trigonal Lu₂Ge₂O₅ in P3̄m1, at 3 GPa by DFT (PBE) (remark: doubtful) => mh* (harmonic average over directions) 1.563 m₀
monoclinic Au₂HfS₃ in Cc by DFT (PBE) => mh* (harmonic average over directions) 1.102 m₀
orthorhombic CdHg₂Zn₂S₅ in Imm2 by DFT (PBEsol) => mh* (harmonic average over directions) 0.246 m₀
anti-Ruddlesden-Popper Sr₄Sb₂O in I4/mmm by r2SCAN meta-GGA => mh* (harmonic average over directions) 0.316 m₀